Computed values

Compound & Space group & Case & Functional & Result \\
\hline
Ni-Pd compound NiPd$_2$ & I4/mmm, No. 139 & (001) surface plane, Pd-terminated, with Ni beneath & r2SCAN & outward displacement of the outermost Pd atoms relative to the slab centre -0.02 Å \\
nickel platinum iridium oxide NiPtIrO$_6$ & P-31c, No. 163 & (0001) surface plane, terminated by a half layer of Ni, with 3 O beneath & r2SCAN & outward displacement of the outermost Ni atoms relative to the slab centre -0.59 Å \\